We ran HSE06 on the (110) surface of TiAg2Al (space group P4/mmm) (8.4 Å film) and found that its vacuum work function is 4.2 eV.
We ran SevenNet-0 (machine-learned potential) on Cd4Al3GaBi4Te4 (space group R3m, rhombohedral) and found that its isotropic shear modulus μ (Hill approximation) is 10.45 GPa, its Young's modulus (Voigt–Reuss–Hill average) is 28.51 GPa, its stiffness matrix element C11 is 49.21 GPa, its stiffness matrix element C12 is 27.38 GPa, its stiffness matrix element C13 is 26.30 GPa and its stiffness matrix element C33 is 56.00 GPa.
We ran PBEsol+DMFT on a neutral Ga vacancy (site 3 of 3) in RhCo4Ga5 (space group P4/mmm) (40-atom cell) and found that its largest screened d-shell local moment in the paramagnetic phase is 0.223 μB and its max. d-shell μ_inst is 1.400 μB.
We ran SevenNet-l3i5+D3(BJ) (machine-learned potential) on CaSb2F12 (space group C2, monoclinic) and found that its lowest q = 0 optical phonon frequency ν_opt (minus sign if imaginary) is 52.91 1/cm.